First-principles data

Formula & Space group & Case & measured & Method & Remark & Formation energy from the elements [eV per atom] \\
\hline
germanium oxide & C2/m & - & GeO2 (hexagonal, P3121): formation enthalpy -1.917 eV/atom & SevenNet-0 (machine-learned potential) & - & -1.63 \\
Zr8Fe3Pt & C222 & - & - & r2SCAN-L & doubtful: it includes the strain energy of another functional's geometry & -0.23 \\
Zn5S2SeTe2 & I-4m2 & - & - & DFT (r2SCAN) & - & -0.75 \\
KOsOBr4 & C2/m & - & - & r2SCAN+rVV10 & - & -1.10 \\
Cd4ZnS4Te & R3m & - & - & r2SCAN+D3(BJ) & - & -0.75 \\
Ti2AgAl3 & P3m1 & - & - & DFT (r2SCAN) & - & -0.10 \\
V2Se & P4/nmm & - & - & DFT (LDA) & doubtful: it includes the strain energy of another functional's geometry & -0.48 \\
SnC4Si7 & Cm & - & - & PET-OMat-S (machine-learned potential) & - & 0.35 \\
Nb4AgAu3In4 & Imm2 & - & - & hybrid DFT (HSE06) & - & 0.03 \\
YCuS2 & Pnma & - & - & DFT (PBEsol) & - & -1.45 \\
HfRu2Si2 & I4/mmm & - & - & DFT (r2SCAN) & - & -0.78 \\
WCr & P4/nmm & - & - & r2SCAN+rVV10 & doubtful: it includes the strain energy of another functional's geometry & 0.22 \\
ZnGaSnSb3 & Imm2 & - & - & DFT (PBEsol) & - & -0.02 \\
Cd4Se3Te & Cm & - & - & PET-OMAD-S+D3(BJ) (machine-learned potential) & - & -0.42 \\
CsSe3 & P-1 & - & - & hybrid DFT (HSE06) & - & -0.60 \\
SrIrPdGa2 & P4/nmm & - & - & DFT (PBEsol) & - & -0.63 \\
CuBiO3 & Pnma & - & - & hybrid DFT (HSE06) & doubtful: it includes the strain energy of another functional's geometry & -0.66 \\
Ti2Pd3 & Cmcm & - & - & PET-OMat-S (machine-learned potential) & - & -0.61 \\
TiTa & P4/mmm & - & - & DFT (PBEsol) & - & 0.06 \\
CaPtGeSi2 & I4mm & - & - & DFT (PBEsol) & - & -0.68 \\
MgPb4S2Se3 & R3m & - & - & r2SCAN+rVV10 & - & -0.84 \\
MgZnIn2Si2N6 & P1 & - & - & PET-MAD-S 1.6 (machine-learned potential) & - & -0.80 \\
Nb4Co4SiGe3 & P-43m & - & - & OFR2 & - & -0.60 \\
ScAlTaNbO8 & Cm & - & - & DFT (PBEsol) & - & -3.08 \\
NpSeO5 & P2_1/m & 2D sheet, 1-layer slab & - & r2SCAN+D3(BJ) & - & -1.96 \\
NbVMo2F12 & I4/mmm & - & - & MS1 & not the ground state; doubtful: it includes the strain energy of another functional's geometry & -2.59 \\
CsRbS2 & Imm2 & - & - & DFT (r2SCAN) & - & -1.12 \\
Li3Al2GaO6 & C2/m & - & - & DFT (LDA) & doubtful: it includes the strain energy of another functional's geometry & -2.83 \\
Pt5Cu7 & Cmmm & - & - & r2SCAN+rVV10 & doubtful: it includes the strain energy of another functional's geometry & -0.10 \\
Ba3In2Bi4 & C2/m & - & - & PET-OMAD-S (machine-learned potential) & - & -0.65 \\
InAlTe2 & R3m & - & - & r2SCAN+SOC & - & -0.35 \\
HfTi2N2 & Immm & - & - & DFT (LDA) & doubtful: it includes the strain energy of another functional's geometry & -2.07 \\